Calculated properties

[r2SCAN on HSE06 geometries] monoclinic HfO2 [P21/c], Cr on Hf's site, charge +1, spin 1/2, about C1 symmetry, nucleus: O with 1 Cr at 2.07 Å and 3 Hf at 2.17 to 2.29 Å, 2.07 Å from the atom with the most spin (remark: in a test radical the isotropic part was over 25% off the all-electron value): a_iso(¹⁷O) = -1.37 MHz, A_dip(¹⁷O) (A∥ = A_iso + 2A_dip) = 3.11 MHz